Simulation summary

Task: estimate the DD-PBE0 on HSE06 geometries result for a defect pair of a gallium vacancy and an arsenic antisite on the gallium site in GaAs (charge -2, spin 1/2, about Cs symmetry, nucleus: As with 3 Ga at 2.46 Å and 1 As at 2.58 Å, with the most spin) (remark: the isotropic part lacks core polarization).
Answer: ⁷⁵As isotropic hyperfine coupling constant a_iso 236 MHz and ⁷⁵As dipolar hyperfine coupling A_dip (A∥ = A_iso + 2A_dip) 52.6 MHz